Simulation summary

Si(100)-(2×1) with the dangling bond of each dimer atom saturated by H, gain peak (mostly the antisymmetric C-H stretch of CH3 bonded to O; the higher in wavenumber of 2 such) in the infrared difference spectrum (after less before, reacting groups only, field normal to the surface, 20 cm-1 line width) of the step Si-H* + SiPh(OMe)3 → Si-SiPh(OMe)2* + MeOH, cell area 1.2 nm² | r2SCAN+rVV10 (remark: not checked against measurements; the product may have lower forms) | infrared intensity per cell of a single line as high as the gain peak 1.2 km/mol